First-principles data

- non-crystalline In-Ga oxide of metal composition In:Ga = 2:1, O atom (bonded to 3 In; 2.88 Å from the defect) at an O vacancy holding one H (charge -1; as H on metal; the missing O was bonded to 2 In and 1 Ga; nearest metals Ga at 1.8 Å, In at 2.0 Å, In at 2.4 Å, In at 3.4 Å and In at 3.5 Å): DFT (r2SCAN) (remark: such values missed their lab check; a learned potential made the glass; it may ionize in a larger cell; metals trap two of the electrons, and in HSE06 such forms are almost never as stable as charge +1; includes a lasting rearrangement of the glass) ¹⁷O quadrupolar coupling constant C_Q 4.89 MHz, quadrupolar asymmetry 0.24
- amorphous Ga-Zn oxide (Ga:Zn = 1:5), Ga atom (bonded to 4 O; 3.85 Å from the defect) at interstitial H (charge +1; as a hydroxyl; nearest metals Zn at 2.4 Å, Zn at 2.4 Å, Zn at 2.5 Å, Zn at 2.5 Å and Zn at 2.7 Å): DFT (r2SCAN) (remark: not checked against measurements; a learned potential made the glass; without the cell's charged background, about 0.2 eV higher per unit of positive charge; with the core hole its sign may differ) initial-state Ga 1s core-level shift (CLS) from the mean Ga binding energy in the defect-free film -0.15 eV, initial-state Ga 1s core-level binding energy shift relative to the same atom in the defect-free structure 0.06 eV
- rutile TiO2 (P42/mnm), Cu at the Ti position (Cu_Ti), overall spin moment 2 μB when the defect charge is -1, 1 μB when it is -2: HISS (remark: depends on the cell's size; such values missed their lab check) full width at half maximum of the emission band at 0 K for electron capture at charge -1 0.52 eV
- Cl⁻-induced Ti–N scission under aqueous conditions in the Ti(OH)3-NHTi(OH)3 cluster model of an oxidized titanium nitride surface, 3 additional explicit waters, etchant concentration 1 mol/L, via initial coordination of the entering group to the metal: ωB97M-V/SMD//B3LYP-D4 (remark: this method missed its lab check; the metal has fewer neighbors than in many solids, so may react far more easily than its film; the metal may hold too few waters; ωB97M-V's barriers on metals are below measured ones; forms with a further bridge, which can be much lower, were left out) gas-phase electronic contribution to the activation free energy at 25 °C 50.3 kJ/mol, implicit solvation term in ΔG‡ (25 °C) 1.7 kJ/mol, ZPE correction to the activation free energy at 25 °C -15.0 kJ/mol, ΔH_therm contribution to ΔG‡(25 °C) 2.7 kJ/mol, entropic component of the activation free energy (−TΔS, 25 °C) -6.8 kJ/mol
- •Si≡C3 defect near the interface of SiO2 on polar-face 4H-SiC in model 3, 0.6 Å into the 4H-SiC from interface 1, the Si face, (0001), of 4H-SiC against SiO2, total charge 0, reaction: Si• + NH3 → Si-NH2 + H: LC-ωPBE (remark: one path at one site in one model; the dangling bond's spin starts on another atom; the bonds that change differ from those named; the released atom ends up bonded, not free; not checked against measurements) forward reaction barrier 0.80 eV, reverse reaction barrier 2.10 eV, total-energy change from initial to final state -1.30 eV
- aqueous [Fe(C2H8N2)3]³⁺, octahedral, doublet, ligand bound by 6 amine N; ligand, in any protonation state: ethylenediamine: B3LYP-D4/C-PCM with no outer waters highest harmonic vibrational frequency 3523 1/cm
- W2C (P-31m), vacancy-mediated Sc diffusion, replacing tungsten, with a tungsten-site vacancy as its partner: RPBE on r2SCAN geometries (remark: not checked against measurements) solute–vacancy binding energy (positive = attractive) 0.07 eV
- monolayer HfSSe on monolayer HfS2, Se-Hf-S from the bottom, in AbC AbC stacking, atomic planes listed from the bottom, A/B/C for anions, layers strained to share one in-plane unit cell: optB86b-vdW (remark: not checked against measurements) absolute VBM position (referenced to the vacuum above) -5.813 eV, CBM vs. vacuum (top surface) -5.299 eV
- an extra Mg atom in amorphous La2Si2O7, charge 0, mean over cells' lowest sites: DFT (r2SCAN) (remark: not checked against measurements; a learned potential made the glass; the glass settled further in some cells) insertion energy relative to bulk Mg -0.59 eV, solution energy relative to an isolated Mg atom -2.30 eV
- Zr (P63/mmc), Be diffusing interstitially: DFT (r2SCAN) (remark: this method missed its lab check) maximum saddle-point energy along the path, referenced to the guest atom on a substitutional site 1.30 eV
- unmodified ZrN (100) surface, ordered monolayer of the phosphonic acid C18H39O3P (R-PO(OH)2 → RPO3H* + ½ H2, R = octadecyl): optB88-vdW on rev-vdW-DF2 geometries (remark: not checked against measurements; a small difference, which magnifies errors) differential reaction energy per molecule from 3.18 to 3.82 molecules/nm² (negative = favorable) -6.9 eV, differential reaction energy per molecule from 3.82 to 4.77 molecules/nm² (negative = favorable) -5.8 eV
- gaseous MoCpF2, name: (cyclopentadienyl)difluoromolybdenum: binary-encounter-Bethe (BEB) theory on Hartree-Fock orbitals with an ωB97M-V threshold (remark: not checked against measurements; a ground state's spin is unsure) electron-impact ionisation rate coefficient for Maxwellian electrons at kT = 2 eV 3.5e-16 m³/s, electron-impact ionisation rate coefficient for Maxwellian electrons at kT = 3 eV 2.6e-15 m³/s, electron-impact ionisation rate coefficient for Maxwellian electrons at kT = 5 eV 1.7e-14 m³/s